the (0001) α-quartz silicon dioxide surface (#154) (12.7 Å film) was studied in PW91, where its ionisation energy equals 8.40 eV. Measurements on SiO2 (amorphous) find an ionisation energy of 9.4 eV.